Calculated properties

Q: What does r2SCAN give for Mo_Ta in θ-TaN (sublattice concentration 1/18)?
A: The substitution energy E_sub is 1.7 eV.

Q: What does PBEsol give for Co_Fe (4-fold site) in Fe3B2 [P4/mbm] (sublattice concentration 1/24)?
A: The substitution energy E_sub is 0.0 eV.

Task: estimate the HSE06+D3(BJ) result for Ta_Mo in MoV2Se6 [P-1] (sublattice concentration 1/4).
Answer: substitution energy E_sub -0.7 eV

Task: estimate the PBEsol result for Cd_Al (next to 10 Al and 3 Co) in Al5Co2 [P6_3/mmc] (sublattice concentration 1/20).
Answer: substitution energy E_sub 1.1 eV

Q: What does r2SCAN give for Ta_Pt (site 1 of 2) in D0c AlPt3 (sublattice concentration 1/24)?
A: The substitution energy E_sub is -0.4 eV.

Task: estimate the HSE06 result for Zr_La in Al3CuPd2La3 [P31m] (sublattice concentration 1/9) (remark: doubtful: it includes the strain energy of another functional's geometry).
Answer: substitution energy E_sub 0.7 eV

Q: What does HSE06 give for Ni_Pt in a sheet of PdPtTe3S (sublattice concentration 1/4) (remark: doubtful: it includes the strain energy of another functional's geometry)?
A: The substitution energy E_sub is 0.7 eV.

Task: estimate the PET-OMat-S (machine-learned potential) result for Pd substituting for Pt (next to 6 Te) in Pt2Te3 [R-3m] (1 in 16).
Answer: substitution energy E_sub 0.3 eV